Crystal; Case; Functional; Remark; Stiffness tensor element c11 [GPa]; Stiffness tensor element c12 [GPa]; Stiffness tensor element c13 [GPa]; Stiffness tensor element c33 [GPa]; Stiffness tensor element c44 [GPa]
wurtzite Zn0.67Mg0.33O alloyed with Be at 16.7% of the cation sites; zero pressure, one Zn24Mg16Be8O48 SQS, single-domain state; PBEsol; not checked against measurements; 213; 115; 105; 203; 48